DFT results

AuYSrSe3 (#11), (010) surface plane, film 4.1 angstroms in thickness | r²SCAN+D3(BJ) | surface energy per unit area 0.70 J/m²
CoPt2Cu4 (Immm), (010) surface, 9.0 Å film | EAM (force field) | surface energy per unit area 2.17 J/m²
NbTaTi3 (#12), (110) surface plane, film 12.8 angstroms in thickness | BEEF-vdW (remark: doubtful: it includes the strain energy of another functional's geometry) | surface energy per unit area 2.16 J/m²
CrW3V4 (#123), (110) surface plane, film 4.3 angstroms in thickness | r²SCAN+rVV10 | surface energy per unit area 3.46 J/m²
CaY3Zr2N6 (C2/m), (100) surface, 21.3 Å film | GGA-PBEsol | surface energy per unit area 1.33 J/m²
Hf3ZrCN2 (R3m), (11-20) surface, 4.8 Å film | HSE (remark: doubtful: it includes the strain energy of another functional's geometry) | surface energy per unit area 2.67 J/m²
Ni3PdPt2 (#156), (11-20) surface plane, film 8.0 angstroms in thickness | HSE (remark: doubtful: it includes the strain energy of another functional's geometry) | surface energy per unit area 1.83 J/m²
CoPt2Cu2 (R3m), (11-20) surface, 8.0 Å film | MACE-MPA-0 (machine-learned potential) | surface energy per unit area 1.83 J/m²